{"formula": "Ba3Ir4Ge16", "sg": "I4/mmm", "case": "(114) surface", "xc": "r2SCAN+rVV10", "E_surf [J/m^2]": 1.00}
{"formula": "W2Ru5GeB2", "sg": "P4/mbm", "xc": "r²SCAN", "density ρ [g/cm3]": 12.99, "decomposition energy (negative if stable) [meV atom⁻¹]": -50, "cohesive energy [eV atom⁻¹]": 6.65, "total DOS at the Fermi energy [per eV per atom]": 0.39}
{"formula": "WNiYO₆", "sg": "#33", "xc": "r2SCAN+U", "net spin moment [μB/atom]": 0.11}
{"formula": "Ti₃Hf₂GaBiPbO₁₆", "sg": "#2", "xc": "r2SCAN+rVV10", "net spin moment [μB/atom]": 0.00}
{"formula": "Rb6Bi7Te14", "sg": "P-3m1", "xc": "r2SCAN+rVV10", "remark": "the magnetic order is undecided", "net spin moment [μB/atom]": 0.02}
{"formula": "Ba2Pt2CdZn", "sg": "P-4m2", "xc": "r²SCAN", "density ρ [g/cm3]": 8.85, "cohesive energy [eV atom⁻¹]": 3.65, "total DOS at the Fermi energy [per eV per atom]": 0.211}
{"formula": "Bi₂Po", "sg": "#11", "xc": "r2SCAN+rVV10", "G-modulus [GPa]": 11, "E-modulus [GPa]": 28}
{"formula": "γ-Ca₂SiO₄", "xc": "HSE06", "theoretical direct band gap [eV]": 6.06, "density ρ [g/cm3]": 2.97, "decomposition energy (negative if stable) [meV atom⁻¹]": -35, "measured": "density 2.97 g/cm³ (γ, 298 K)"}
{"formula": "NaBa6GdZr2Ti6O24", "sg": "Cm", "xc": "r²SCAN", "mean atomic volume [Å³/atom]": 13.2}
{"formula": "VCuKRbSe₄", "sg": "#22", "xc": "r2SCAN+rVV10", "mean atomic volume [Å³/atom]": 27.7}
{"formula": "Zn15Hf16OsO48", "sg": "P1", "xc": "r²SCAN", "theoretical band gap in the presence of spin-orbit coupling [eV]": 1.90}
{"formula": "Al₃MgAs₃Te", "sg": "#156", "case": "(112̄0) slab", "xc": "r2SCAN+rVV10", "E_surf [J/m^2]": 0.71}